Simulation summary

compound  symmetry  theory  remark  result
In4AlSb5  Imm2  r2SCAN  -  directional harmonic mean hole mass ⟨1/mh*⟩⁻¹ 0.067 m_e
BVO4  I4_1/amd  PBEsol+U  -  directional harmonic mean hole mass ⟨1/mh*⟩⁻¹ 1.828 m_e
Rb2YH5  I4mm  PBEsol  doubtful  directional harmonic mean hole mass ⟨1/mh*⟩⁻¹ 3.803 m_e
K4HgSb2  R-3m  AK13  doubtful  directional harmonic mean hole mass ⟨1/mh*⟩⁻¹ 4.640 m_e
LiTiPdAl  F-43m  vdW-DF-cx  -  directional harmonic mean hole mass ⟨1/mh*⟩⁻¹ 1.150 m_e; polycrystalline shear modulus in the Voigt-Reuss-Hill approximation 75.05 GPa; Young's modulus E in the Hill approximation 186.7 GPa; elastic tensor component C11 176.9 GPa; elastic tensor component C12 93.60 GPa
SnHg3S4  P-43m  PBEsol  doubtful: the gap is so narrow that the bands may be inverted  directional harmonic mean hole mass ⟨1/mh*⟩⁻¹ 0.893 m_e
ordered Cs0.2Rb0.8I0.4Cl0.6  Immm  HSE12s  doubtful  directional harmonic mean hole mass ⟨1/mh*⟩⁻¹ 1.652 m_e
ordered PbSe0.8Te0.2  C2/m  r2SCAN+rVV10  doubtful  directional harmonic mean hole mass ⟨1/mh*⟩⁻¹ 0.137 m_e
PbB2ZrSO5  P1  r2SCAN  -  directional harmonic mean hole mass ⟨1/mh*⟩⁻¹ 1.298 m_e; ω_max(Γ) of the simulation cell 1314 cm-1; ΔE_mix vs. R-3 PbB2ZrO6 and R-3 PbB2ZrS6 2.737 meV atom⁻¹
ScMg3AlO6  R3m  LDA  -  directional harmonic mean hole mass ⟨1/mh*⟩⁻¹ 1.250 m_e
KRbMgZn2Se4  Cm  r2SCAN-L  -  directional harmonic mean hole mass ⟨1/mh*⟩⁻¹ 1.170 m_e; ΔE_mix vs. C2/m Rb2MgZn2Se4 and C2/m K2MgZn2Se4 1.375 meV atom⁻¹
ZnAlAsTe  R3m  PBEsol  -  directional harmonic mean hole mass ⟨1/mh*⟩⁻¹ 0.206 m_e; polycrystalline shear modulus in the Voigt-Reuss-Hill approximation 31.04 GPa; Young's modulus E in the Hill approximation 79.48 GPa; elastic tensor component C11 108.4 GPa; elastic tensor component C12 39.61 GPa
CsRbSF6  P3m1  OFR2  doubtful  directional harmonic mean hole mass ⟨1/mh*⟩⁻¹ 3.289 m_e
NaInTiF6  P312  PBEsol  -  directional harmonic mean hole mass ⟨1/mh*⟩⁻¹ 1.425 m_e; polycrystalline shear modulus in the Voigt-Reuss-Hill approximation 7.69 GPa; Young's modulus E in the Hill approximation 20.77 GPa; elastic tensor component C11 42.80 GPa; elastic tensor component C12 28.05 GPa
KRbCdZn2Se4  Cm  TASK  doubtful  directional harmonic mean hole mass ⟨1/mh*⟩⁻¹ 0.859 m_e
MgTa2O6  C2/m  r2SCAN  doubtful  directional harmonic mean hole mass ⟨1/mh*⟩⁻¹ 2.835 m_e
ordered W0.5Mo0.5SeS  P1  rVV10  -  directional harmonic mean hole mass ⟨1/mh*⟩⁻¹ 0.856 m_e; polycrystalline shear modulus in the Voigt-Reuss-Hill approximation 33.15 GPa; Young's modulus E in the Hill approximation 82.53 GPa; ω_max(Γ) of the simulation cell 404.1 cm-1; ΔE_mix vs. Cm WMoSe4 and Cm WMoS4 -1.747 meV atom⁻¹; Poisson's ratio (Voigt–Reuss–Hill average) 0.245
Pb4S3Se  C2/m  HLE17  doubtful  directional harmonic mean hole mass ⟨1/mh*⟩⁻¹ 0.200 m_e
NaLaAuBi  F-43m  WC  doubtful: the gap is so narrow that the bands may be inverted  directional harmonic mean hole mass ⟨1/mh*⟩⁻¹ 0.740 m_e
In3PO7  R3m  r2SCAN  doubtful  directional harmonic mean hole mass ⟨1/mh*⟩⁻¹ 2.872 m_e
ordered Sr0.5Ca0.5SnTe1.5S0.5  Pm  vdW-DF2  -  directional harmonic mean hole mass ⟨1/mh*⟩⁻¹ 0.429 m_e; ΔE_mix vs. P2/m SrCaSn2Te4 and P2/m SrCaSn2S4 22.34 meV atom⁻¹
ScSbGa2O6  Pcc2  HLE17  -  directional harmonic mean hole mass ⟨1/mh*⟩⁻¹ 1.824 m_e
FrPbF3  R3c  r2SCAN  -  directional harmonic mean hole mass ⟨1/mh*⟩⁻¹ 0.558 m_e
CdHgMg4S6  P3m1  LDA  -  directional harmonic mean hole mass ⟨1/mh*⟩⁻¹ 0.426 m_e
PbB2ZrS3O3  P1  TASK  doubtful  directional harmonic mean hole mass ⟨1/mh*⟩⁻¹ 2.725 m_e
KBaBi  F-43m  r2SCAN  doubtful  directional harmonic mean hole mass ⟨1/mh*⟩⁻¹ 1.116 m_e
Na2AgF3  Immm  r2SCAN+SOC  -  directional harmonic mean hole mass ⟨1/mh*⟩⁻¹ 2.047 m_e
CaSnPbTe3  Imm2  r2SCAN  doubtful  directional harmonic mean hole mass ⟨1/mh*⟩⁻¹ 0.197 m_e
FrRbK2OCl2  I4mm  r2SCAN+D3(BJ)-ATM  doubtful  directional harmonic mean hole mass ⟨1/mh*⟩⁻¹ 1.647 m_e
Al6P5As  P-4m2  r2SCAN  -  directional harmonic mean hole mass ⟨1/mh*⟩⁻¹ 0.386 m_e
Na2SrSbH  P4/mmm  PBEsol  doubtful: the gap is so narrow that the bands may be inverted  directional harmonic mean hole mass ⟨1/mh*⟩⁻¹ 0.244 m_e
ordered Sn0.1Si0.7Ge0.2  Cm  HSE06  -  directional harmonic mean hole mass ⟨1/mh*⟩⁻¹ 0.204 m_e; ΔE_mix vs. Imm2 SnGe9 and Imm2 SnSi9 10.45 meV atom⁻¹